DFT results

Crystal & Space group & Method & Result \\
\hline
Sc$_6$Ni$_7$Zn$_{16}$ & Fm$\bar{3}$m & r2SCAN meta-GGA & CIE 1976 lightness 79; color coordinate a* -1; CIELAB b* (+ yellow, − blue) 1; CIELAB chroma C* 2 \\
C$_{13}$H$_8$ClF$_2$NO & P$\bar{1}$ & r²SCAN+rVV10 & oxygen electric field gradient (V$_{zz}$) -15.1 ×10²¹ V/m²; EFG asymmetry parameter η at the O site 0.34; magnitude of the O quadrupole coupling constant 9.34 MHz; highest zero-field quadrupole resonance frequency of the O nuclei 2.74 MHz; nitrogen electric field gradient (V$_{zz}$) -6.94 ×10²¹ V/m²; EFG asymmetry parameter η at the N site 0.36 \\